Within r²SCAN+rVV10, a gain peak (mostly the O-H stretch of OH bonded to Si) in the infrared difference spectrum (after less before, reacting groups only, field normal to the surface, 20 cm-1 line width) of the step O-H* + O-HfCl3* → (O)2HfCl2* + HCl (earlier: HfCl4 binds at O-H and loses Cl as HCl) on a-SiO2 surface at a coverage of 4.1 OH/nm² (slab model with a cell area of 1.5 nm²) (remark: such values missed their lab check in r2SCAN+rVV10; one small patch, and a learned potential made the glass; the product may have lower forms) is found to have a ν̃_harm of 3831 cm^-1.